When an O atom (bonded to 2 In and 1 Zn; 2.64 Å from the defect) at interstitial H (charge -1; as H on metal; nearest metals Ga at 1.6 Å, Zn at 2.0 Å, Ga at 2.7 Å, Ga at 2.8 Å and Zn at 3.0 Å) in amorphous InGaZnO4 generated with a cooling rate of 3 K/ps is calculated with r²SCAN (remark: not checked against measurements; a learned potential made the glass; usually not the lowest form at this charge; without the cell's charged background, about 0.2 eV higher per unit of positive charge; with the core hole its sign may differ), the initial-state O 1s binding-energy shift (relative to its element's mean in the defect-free film) is -0.43 eV and the initial-state O 1s binding-energy shift (relative to the same atom without the defect) is 0.04 eV.
When an O atom (bonded to 1 In and 2 Ga; 2.79 Å from the defect) at an O vacancy holding two H (charge 0; as two H on metals; the missing O was bonded to 1 In and 3 Ga; nearest metals Ga at 2.1 Å, Ga at 2.1 Å, In at 2.3 Å, Ga at 2.8 Å and In at 3.5 Å) in a-In-Ga-O (cation ratio In:Ga = 1:5) is calculated with r²SCAN (remark: not checked against measurements; a learned potential made the glass; with the core hole its sign may differ), the initial-state O 1s binding-energy shift (relative to its element's mean in the defect-free film) is -0.12 eV and the initial-state O 1s binding-energy shift (relative to the same atom without the defect) is -0.10 eV.
We ran r²SCAN on an O atom (bonded to 2 In and 1 Ga; 1.96 Å from the defect) at interstitial H (charge -1; as a hydroxyl; nearest metals Zn at 2.5 Å, In at 2.8 Å, In at 2.8 Å, Ga at 3.0 Å and Ga at 3.1 Å) in amorphous In-Ga-Zn oxide (In:Ga:Zn = 4:1:1) (remark: not checked against measurements; a learned potential made the glass; it may ionize in a larger cell; metals trap two of the electrons, and in HSE06 such forms are almost never as stable as charge +1; without the cell's charged background, about 0.2 eV higher per unit of positive charge; with the core hole its sign may differ) and found that its initial-state O 1s binding-energy shift (relative to its element's mean in the defect-free film) is -0.31 eV and its initial-state O 1s binding-energy shift (relative to the same atom without the defect) is 0.13 eV.
We ran r²SCAN on an O atom (bonded to 2 In and 2 Ga; 2.91 Å from the defect) at interstitial H (charge +1; as a hydroxyl; nearest metals Ga at 2.5 Å, Ga at 2.6 Å, Ga at 2.6 Å, In at 2.8 Å and In at 2.9 Å) in a-In-Ga-O (cation ratio In:Ga = 2:1) (remark: not checked against measurements; a learned potential made the glass; without the cell's charged background, about 0.2 eV higher per unit of positive charge; with the core hole its sign may differ) and found that its initial-state O 1s binding-energy shift (relative to its element's mean in the defect-free film) is 0.35 eV and its initial-state O 1s binding-energy shift (relative to the same atom without the defect) is 0.02 eV.
We ran r²SCAN on an O atom (bonded to 3 Ga and 1 Zn; to 3 Ga without the defect; 3.33 Å from the defect) at an O vacancy (charge +2; the missing O was bonded to 1 In, 1 Ga and 1 Zn; nearest metals Zn at 1.7 Å, Ga at 2.0 Å, In at 2.3 Å, Ga at 2.6 Å and Ga at 2.8 Å) in amorphous In-Ga-Zn oxide (In:Ga:Zn = 1:3:2) (remark: not checked against measurements; a learned potential made the glass; without the cell's charged background, about 0.2 eV higher per unit of positive charge; with the core hole its sign may differ) and found that its initial-state O 1s binding-energy shift (relative to its element's mean in the defect-free film) is 0.49 eV and its initial-state O 1s binding-energy shift (relative to the same atom without the defect) is -0.06 eV.
We ran r²SCAN on an O atom (bonded to 2 In and 1 Zn; to 3 In and 1 Zn without the defect; 2.50 Å from the defect) at an O vacancy (charge +2; the missing O was bonded to 2 In and 1 Ga; nearest metals In at 2.3 Å, In at 2.4 Å, Ga at 2.6 Å, Zn at 3.4 Å and Ga at 3.5 Å) in amorphous InGaZnO_x (In/Ga/Zn molar ratio 3/1/2) (remark: not checked against measurements; a learned potential made the glass; without the cell's charged background, about 0.2 eV higher per unit of positive charge; with the core hole its sign may differ) and found that its initial-state O 1s binding-energy shift (relative to its element's mean in the defect-free film) is -0.74 eV and its initial-state O 1s binding-energy shift (relative to the same atom without the defect) is -0.03 eV.
When an O atom (bonded to 1 Ga and 3 Zn; 2.89 Å from the defect) at interstitial H (charge -1; as a hydroxyl; nearest metals Zn at 2.4 Å, Zn at 2.6 Å, Zn at 2.6 Å, Ga at 2.7 Å and In at 2.7 Å) in amorphous In-Ga-Zn oxide (In:Ga:Zn = 1:1:4) is calculated with r²SCAN (remark: not checked against measurements; a learned potential made the glass; the structure isn't a minimum in HSE06; it may ionize in a larger cell; metals trap two of the electrons, and in HSE06 such forms are almost never as stable as charge +1; without the cell's charged background, about 0.2 eV higher per unit of positive charge; with the core hole its sign may differ), the initial-state O 1s binding-energy shift (relative to its element's mean in the defect-free film) is 0.17 eV and the initial-state O 1s binding-energy shift (relative to the same atom without the defect) is -0.24 eV.
We ran r²SCAN on an O atom (bonded to 2 In and 1 Ga; 3.96 Å from the defect) at interstitial H (charge -1; as a hydroxyl; nearest metals Ga at 2.5 Å, Ga at 2.5 Å, In at 2.5 Å, In at 2.6 Å and In at 2.7 Å) in amorphous In-Ga oxide (In:Ga = 3:1) (remark: not checked against measurements; a learned potential made the glass; metals trap two of the electrons, and in HSE06 such forms are almost never as stable as charge +1; without the cell's charged background, about 0.2 eV higher per unit of positive charge; with the core hole its sign may differ) and found that its initial-state O 1s binding-energy shift (relative to its element's mean in the defect-free film) is 0.33 eV and its initial-state O 1s binding-energy shift (relative to the same atom without the defect) is -0.01 eV.
When an O atom (bonded to 2 In and 2 Zn; 2.93 Å from the defect) at interstitial H (charge -1; as H on metal; nearest metals Zn at 1.6 Å, In at 2.0 Å, In at 2.4 Å, Zn at 2.8 Å and Ga at 3.7 Å) in amorphous InGaZnO_x (In/Ga/Zn molar ratio 2/1/1) is calculated with r²SCAN (remark: not checked against measurements; a learned potential made the glass; usually not the lowest form at this charge; includes a lasting rearrangement of the glass; without the cell's charged background, about 0.2 eV higher per unit of positive charge; with the core hole its sign may differ), the initial-state O 1s binding-energy shift (relative to its element's mean in the defect-free film) is 0.16 eV and the initial-state O 1s binding-energy shift (relative to the same atom without the defect) is 0.08 eV.
When an O atom (bonded to 4 Zn; 3.75 Å from the defect) at an O vacancy (charge +2; the missing O was bonded to 2 Ga and 2 Zn; nearest metals Zn at 2.4 Å, Ga at 2.4 Å, Zn at 2.5 Å, Ga at 3.0 Å and Zn at 3.1 Å) in amorphous In-Ga-Zn oxide (In:Ga:Zn = 1:3:6) is calculated with r²SCAN (remark: not checked against measurements; a learned potential made the glass; without the cell's charged background, about 0.2 eV higher per unit of positive charge; with the core hole its sign may differ), the initial-state O 1s binding-energy shift (relative to its element's mean in the defect-free film) is -0.04 eV and the initial-state O 1s binding-energy shift (relative to the same atom without the defect) is -0.21 eV.
When an O atom (neighbours Ga at 1.81 Å (which has 4 O), Ga at 1.83 Å (4 O), In at 2.19 Å (6 O); 1.63 Å from the defect) at an O vacancy (charge +2; the missing O was bonded to 1 In and 3 Ga; nearest metals In at 2.0 Å, Ga at 2.3 Å, Ga at 2.5 Å, Ga at 2.6 Å and Ga at 2.9 Å) in a-In-Ga-O (cation ratio In:Ga = 1:1) is calculated with r²SCAN (remark: not checked against measurements; a learned potential made the glass; without the cell's charged background, about 0.2 eV higher per unit of positive charge; with the core hole its sign may differ), the initial-state O 1s binding-energy shift (relative to its element's mean in the defect-free film) is 0.33 eV and the initial-state O 1s binding-energy shift (relative to the same atom without the defect) is 0.47 eV.
When an O atom (bonded to 2 In and 1 Zn; to 3 In and 1 Zn without the defect; 3.61 Å from the defect) at interstitial H (charge +1; as a hydroxyl; nearest metals Zn at 2.4 Å, In at 2.7 Å, In at 2.7 Å, Zn at 2.8 Å and In at 2.9 Å) in a-In-Zn-O (cation ratio In:Zn = 2:1) is calculated with r²SCAN (remark: not checked against measurements; a learned potential made the glass; includes a lasting rearrangement of the glass; without the cell's charged background, about 0.2 eV higher per unit of positive charge; with the core hole its sign may differ), the initial-state O 1s binding-energy shift (relative to its element's mean in the defect-free film) is -0.21 eV and the initial-state O 1s binding-energy shift (relative to the same atom without the defect) is 0.04 eV.